First-principles data

compound  symmetry  theory  heat of formation [eV per atom]
thallium barium indium iodide (Tl3BaInI6)  R3c, No. 161  r2SCAN+rVV10  -1.0